Simulation summary

## zinc blende BN, C-S pair (C_B–S_N), most stable geometry for each charge state
HSE06 results
remark: the pair may not be bound; not checked against measurements
one third of the trace of the isotropic elastic dipole tensor, Tr(P)/3, in the +2 charge state with the Fermi energy at the valence-band edge (positive if the defect expands the lattice): 20.9 eV

## InP, interstitial Zr (Zr_i), at the global minimum of its migration energy profile
r²SCAN results
remark: this method missed its lab check
one third of the trace of the isotropic elastic dipole tensor, Tr(P)/3, in the +4 charge state with the Fermi energy at the valence-band edge (positive if the defect expands the lattice): 16.5 eV

## GaAs, substitutional Ta on the Ga site (Ta_Ga), most stable geometry for each charge state
DD-r²SCAN results
isotropic elastic dipole in charge state 0 (positive for lattice expansion): 3.8 eV

## 3C-SiC (space group F-43m), Ge on Si's site next to a vacancy of Si, in the lowest form on its migration path
r²SCAN results
remark: a rival form or path lies close; not checked against measurements
one third of the trace of the isotropic elastic dipole tensor, Tr(P)/3, in the -1 charge state with the Fermi energy at the valence-band edge (positive if the defect expands the lattice): 7.7 eV

## Ta (space group No. 229), Y on a lattice site (Y_Ta)
PBEsol results
remark: this method missed its lab check
diagonal component of the isotropic elastic dipole tensor, P_11 = P_22 = P_33 (positive for lattice expansion): 9.8 eV

## zinc-blende GaP (space group F-43m), Si on P's site, in its lowest form at each charge
r²SCAN results
remark: not checked against measurements
one third of the trace of the isotropic elastic dipole tensor, Tr(P)/3, in the -1 charge state with the Fermi energy at the valence-band edge (positive if the defect expands the lattice): 2.0 eV

## cubic TaC, substitutional Ir on the Ta site (Ir_Ta)
r²SCAN results
remark: not checked against measurements
diagonal component of the isotropic elastic dipole tensor, P_11 = P_22 = P_33 (positive for lattice expansion): -1.3 eV

## CdTe, substitutional Sn on the Cd site (Sn_Cd), most stable geometry for each charge state
HSE06 results
remark: not checked against measurements
one third of the trace of the isotropic elastic dipole tensor, Tr(P)/3, in the +1 charge state with the Fermi energy at the valence-band edge (positive if the defect expands the lattice): 4.1 eV

## zinc-blende AlAs (space group F-43m), Be on Al's site, in its lowest form at each charge
DD-r²SCAN results
remark: not checked against measurements
one third of the trace of the isotropic elastic dipole tensor, Tr(P)/3, in the -1 charge state with the Fermi energy at the valence-band edge (positive if the defect expands the lattice): -5.1 eV

## B1 ZrN, substitutional Ti on the Zr site (Ti_Zr)
RPBE results
remark: not checked against measurements
diagonal component of the isotropic elastic dipole tensor, P_11 = P_22 = P_33 (positive for lattice expansion): -6.4 eV

## Au (space group Fm-3m), Zr on Au's site
RPBE results
remark: the same calculation in PBEsol missed its lab check
diagonal component of the isotropic elastic dipole tensor, P_11 = P_22 = P_33 (positive for lattice expansion): 2.4 eV

## zinc-blende ZnS (space group F-43m), Pb on Zn's site, in its lowest form at each charge
DD-r²SCAN results
remark: not checked against measurements
isotropic elastic dipole in charge state 0 (positive for lattice expansion): 12.0 eV

## ZnSe, substitutional In on the Zn site (In_Zn), most stable geometry for each charge state
HSE06 results
remark: not checked against measurements
one third of the trace of the isotropic elastic dipole tensor, Tr(P)/3, in the +1 charge state with the Fermi energy at the valence-band edge (positive if the defect expands the lattice): 5.5 eV

## diamond-cubic Ge (space group Fd-3m), Ga on Ge's site next to N on Ge's site, in its lowest form at each charge
r²SCAN results
isotropic elastic dipole in charge state 0 (positive for lattice expansion): -11.5 eV